Q: What does DFT (r2SCAN) give for La2Co4ZnGe3 (space group P-4m2)?
A: The crystal density is 7.939 g/cm3, the average nearest-neighbor distance is 2.551 Å, the cell length a is 4.094 Å, the c lattice constant is 9.945 Å and the average distance from the Co site to its first coordination shell is 2.411 Å.

Task: estimate the DFT (r2SCAN) result for Pb3MgS4 (space group Amm2).
Answer: volume 25.4 Å^3/atom

Task: estimate the DFT (r2SCAN) result for Ba3Sr2N2S2 (space group Cm).
Answer: crystal density 4.416 g/cm3, average nearest-neighbor distance 2.741 Å, cell length a 14.76 Å, unit-cell edge length b 4.971 Å, c lattice constant 8.397 Å and cell angle beta (conventional cell) 124.0 deg

Q: What does PET-OMAD-S+D3(BJ) (machine-learned potential) give for Sr2GeI6 (space group R-3m)?
A: The volume is 37.5 Å^3/atom.

Task: estimate the DFT (LDA) result for BaPbWO6 (space group P312).
Answer: effective mass of electrons 0.44 m₀

Task: estimate the PBE0 result for Ba2MnTeO6 (space group Fm-3m) (+0.75% biaxial strain parallel to (001)) (remark: not the ground state).
Answer: lowest zone-centre optic mode frequency (negative when imaginary) 94.77 cm-1

Task: estimate the vdW-DF3-opt1 result for SrHfIrAl (space group F-43m) (remark: without LO-TO splitting).
Answer: maximum zone-center phonon frequency (no LO-TO splitting) 265 cm-1

Task: estimate the GFN1-xTB (tight binding) result for SnGe2Si6C (space group Cm).
Answer: volume 20.8 Å^3/atom

Q: What does PET-OMAD-S (machine-learned potential) give for V5Ru (space group Cmmm) (+1.5% biaxial strain parallel to (100)) (remark: without LO-TO splitting)?
A: The maximum zone-center phonon frequency (no LO-TO splitting) is 300 cm-1.

Q: What does PBEsol0+SOC give for RbCdInCl6 (space group P312)?
A: The calculated band-gap energy is 5.63 eV.

Q: What does WC give for Al2SbAs (space group P4/mmm)?
A: The volume is 20.9 Å^3/atom.

Q: What does DFT (r2SCAN) give for BaMgSe2 (space group Cmcm)?
A: The volume is 29.8 Å^3/atom.

Q: What does DFT (r2SCAN) give for SrLa2Se2F4 (space group I4/mmm)?
A: The lowest zone-centre optic mode frequency (negative when imaginary) is 67.29 cm-1, the average ε∞ is 4.605 and the directionally averaged long-wavelength refractive index is 2.146.

Q: What does r²SCAN+D3(BJ) give for NaNCO (space group Cmcm) (remark: doubtful)?
A: The cell length a is 3.393 Å, the c lattice constant is 6.118 Å and the average distance from the Na site to its 2 nearest neighbors is 2.449 Å.

Task: estimate the r²SCAN+D3(BJ) result for In4SeS3 (space group Pm).
Answer: hole effective mass (harmonic mean over directions) 0.312 m₀, ω_max(Γ) of the simulation cell 310.5 cm-1 and ΔH_mix relative to InS (R-3m) and InSe (R-3m) 3.104 meV atom⁻¹

Task: estimate the DFT (LDA) result for SnTe (space group Pnma).
Answer: mean density of states in a window of roughly ±0.2 eV centred on EF 0.038 states/eV per atom